First-principles data

formula  case  theory  remark  XPS chemical shift of As 3d5/2 from the substrate component [eV]  initial-state contribution to the As 3d5/2 core-level shift relative to the substrate peak [eV]  screening component of the substrate-referenced arsenic 3d5/2 binding-energy shift [eV]
bare GaAs(110)  surface As atom (bonded to H and 3 Ga; 0.4 Å below the adsorbate-free surface's top heavy atom) beside the adsorbed product of the step H2S → SH* + H* (H2S dissociates at a bond to H), coverage 0.74 per nm²  r2SCAN ΔSCF on r2SCAN+rVV10 geometries  its lab check passed, but had no case like this; the product may have lower forms  0.62  0.24  0.38